First-principles data

transition-state theory on ωB97M-V//r2SCAN+rVV10 run on amorphous SiO2 with 4.1 OH/nm², reaction [C4H12NSi]* + Mo(PhEt)2 → [C4H12NSi]Mo(PhEt)* + PhEt (Mo(PhEt)2 = bis(ethylbenzene)molybdenum) at a full inhibitor layer of bis(dimethylamino)dimethylsilane (bound by SiMe2(NMe2)2 + H* → SiC4H12N* + C2H7N; 2.1 per nm²), less one molecule per cell,, surface cell area 1.45 nm², p = 10 Pa (remark: not checked against measurements; a lower path may exist; from a constrained structure, not a true saddle; one patch of a glass that a learned potential made; the reference layer relaxed to a lower form; the slab has a lower form; with estimated vibrations) finished: log10 of the site-normalized net reaction rate in s⁻¹ at 150 °C, with competing channels neglected = -22.0, log10 of the site-normalized net reaction rate in s⁻¹ at 250 °C, with competing channels neglected = -18.1, log10 of the site-normalized net reaction rate in s⁻¹ at 350 °C, with competing channels neglected = -15.5
transition-state theory on HSE06-D3(BJ)//r2SCAN+rVV10 run on amorphous Al2O3 with 7.2 OH/nm², reaction O-H* + AlMe2(OiPr) → O-AlMe(OiPr)* + CH4 (AlMe2(OiPr) = isopropoxodimethylaluminium) at a full inhibitor layer of acetylacetone (enol) (bound by Hacac + OH* → C5H7O2* + H2O; 3.6 per nm²), less one molecule per cell,, surface cell area 1.11 nm², p = 10 Pa (remark: not checked against measurements; one patch of a glass that a learned potential made; the slab has a lower form; with estimated vibrations) finished: log10 of the site-normalized net reaction rate in s⁻¹ at 150 °C, with competing channels neglected = 0.2, log10 of the site-normalized net reaction rate in s⁻¹ at 250 °C, with competing channels neglected = -0.3, log10 of the site-normalized net reaction rate in s⁻¹ at 350 °C, with competing channels neglected = -0.7
transition-state theory on r2SCAN+rVV10 run on β-Si3N4(0001) with 6.0 OH and 6.0 NH per nm², reaction O-[C3H9Si]* + Hf(NMe2)4 → O-Hf(NMe2)3* + [C3H9Si]NMe2 (Hf(NMe2)4 = tetrakis(dimethylamido)hafnium) at a full inhibitor layer of (dimethylamino)trimethylsilane (bound by SiMe3(NMe2) + H* → SiC3H9* + C2H7N; 2.0 per nm²), 1.50 nm² cell, gas at 10 Pa (remark: not checked against measurements; from a constrained structure, not a true saddle; the slab has a lower form; with estimated vibrations) finished: log10 of the site-normalized net reaction rate in s⁻¹ at 150 °C, with competing channels neglected = -24.7, log10 of the site-normalized net reaction rate in s⁻¹ at 250 °C, with competing channels neglected = -20.5, log10 of the site-normalized net reaction rate in s⁻¹ at 350 °C, with competing channels neglected = -17.7
transition-state theory on r2SCAN+rVV10 run on clean Ru(0001) surface, reaction Ru(chd)(CO)3 → C9H7O3Ru* + H* (by C-H scission; Ru(chd)(CO)3 = tricarbonyl(1,3-cyclohexadiene)ruthenium) at a full inhibitor layer of 3-hexyne (bound by hexyne → C6H9* + ½ H2; 3.2 per nm²), less one molecule per cell,, surface cell area 1.57 nm², p = 10 Pa (remark: not checked against measurements; a product has no bond to the surface, and might desorb; assumes that the H is carried off; with estimated vibrations) finished: log10 of the site-normalized net reaction rate in s⁻¹ at 150 °C, with competing channels neglected = -11.3, log10 of the site-normalized net reaction rate in s⁻¹ at 250 °C, with competing channels neglected = -9.9, log10 of the site-normalized net reaction rate in s⁻¹ at 350 °C, with competing channels neglected = -8.9
transition-state theory on optB88-vdW//r2SCAN+rVV10 run on amorphous HfO2 with 6.7 OH per nm², reaction OH* + MeSH → SMe* + H2O (MeSH = methanethiol), 1.19 nm² cell, gas at 10 Pa (remark: r2SCAN+rVV10 missed its lab check on sticking probabilities; an unconfirmed saddle; one patch of a glass that a learned potential made; the product isn't quite the equation's; the saddle may be that of another motion; with estimated vibrations) finished: log10 of the site-normalized net reaction rate in s⁻¹ at 150 °C, with competing channels neglected = 1.8, log10 of the site-normalized net reaction rate in s⁻¹ at 250 °C, with competing channels neglected = 2.1, log10 of the site-normalized net reaction rate in s⁻¹ at 350 °C, with competing channels neglected = 2.2, log10 of the site-normalized net reaction rate in s⁻¹ at 450 °C, with competing channels neglected = 2.1
transition-state theory on rev-vdW-DF2//r2SCAN+rVV10 run on bare W(110), reaction AlMe2(OiPr) → AlC4H10O* + CH3* (AlMe2(OiPr) = isopropoxodimethylaluminium), 1.13 nm² cell, gas at 10 Pa (remark: this method missed its lab check on sticking probabilities; an unconfirmed saddle; the product can fall back, so it assumes a further step that takes 1 s; with estimated vibrations) finished: log10 of the site-normalized net reaction rate in s⁻¹ at 150 °C, with competing channels neglected = 4.3, log10 of the site-normalized net reaction rate in s⁻¹ at 250 °C, with competing channels neglected = 4.0, log10 of the site-normalized net reaction rate in s⁻¹ at 350 °C, with competing channels neglected = 3.5, log10 of the site-normalized net reaction rate in s⁻¹ at 450 °C, with competing channels neglected = 3.0